1. Si₂Ge≡Si• defect at the SiO₂/Si₀.₅Ge₀.₅(001) interface, Si₀.₅Ge₀.₅ pseudomorphic to Si, 0.8 Å into the Si0.5Ge0.5 from interface 2, total charge 0, reaction: Si• + NH3 → Si-NH2 + H: LC-ωPBE (remark: one path at one site in one model; the bonds that change differ from those named; the released atom ends up bonded, not free; not checked against measurements) activation barrier in the forward direction 1.58 eV, ETS − EFS 1.12 eV, reaction energy 0.45 eV